{"compound": "chalcopyrite copper aluminium diselenide", "space_group": "I-42d", "measured": "band gap = 2.71 eV (chalcopyrite)", "method": "DFT (PBEsol)", "calculated smallest direct gap [eV]": 0.933}
{"compound": "RbAlPH", "space_group": "P63mc", "system": "-3% biaxial strain in the (0001) plane", "method": "B3LYP+SOC", "lowest optical phonon at the zone centre (negative if imaginary) [cm⁻¹]": 59.03}
{"compound": "Cd6S2Te3Se", "space_group": "Cm", "method": "HSE06 hybrid DFT", "volume [Å³/atom]": 30.8}
{"compound": "Sn2GeSi", "space_group": "Pmm2", "system": "-1.5% uniaxial strain along [010]", "method": "DFT (PBEsol)", "density of states within about 0.2 eV of the Fermi level [states/eV per atom]": 0.073, "energy relative to the unstrained cell [meV/atom]": 1.722, "uniaxial stress, positive in tension [GPa]": -1.282}
{"compound": "ordered NbHfGe0.5Si0.5", "space_group": "P4mm", "method": "HSE06 hybrid DFT", "volume [Å³/atom]": 17.8}
{"compound": "ordered Hg0.5Zn0.5S0.875Se0.125", "space_group": "P3m1", "method": "DFT (PBEsol)", "shear modulus (Hill average) [GPa]": 21.07, "Young's modulus (Hill average) [GPa]": 57.02, "elastic constant C11 [GPa]": 88.51, "elastic constant C12 [GPa]": 49.44, "elastic constant C13 [GPa]": 47.10, "elastic constant C33 [GPa]": 123.4}
{"compound": "Heusler ScCu2In", "system": "+1% biaxial strain in the (001) plane", "method": "HSE06 hybrid DFT", "calculated band gap [eV]": 0.00}
{"compound": "LaBiO2Br2", "space_group": "P4mm", "method": "PET-OMAD-S (machine-learned potential)", "remark": "doubtful: it relaxed to a cell whose proportions differ from the given one's by over 8%", "shear modulus (Hill average) [GPa]": 16.82, "Young's modulus (Hill average) [GPa]": 44.77, "elastic constant C11 [GPa]": 134.1, "elastic constant C12 [GPa]": 37.77, "elastic constant C13 [GPa]": 4.26, "elastic constant C33 [GPa]": 69.60}